Calculated properties

We ran r²SCAN on Mg3ZnO4 (space group P4/mmm) (-3% uniaxial strain along [100]) and found that its total energy per atom referenced to zero strain is 8.653 meV/atom and its uniaxial tensile stress (negative in compression) is -9.929 GPa.